Computed values

| Compound | Symmetry | System | Theory | Remark | Highest phonon wavenumber at q = 0 (without LO–TO splitting) [cm⁻¹] |
|---|---|---|---|---|---|
| Mg2Sn2P3As | C2, no. 5 | (001) biaxial strain, ε = +1.5% | DFT-PBEsol | without LO-TO splitting | 346 |
| TaMo3Se7Te | P3m1 | - | HSE06+D3(BJ) | without LO-TO splitting | 368 |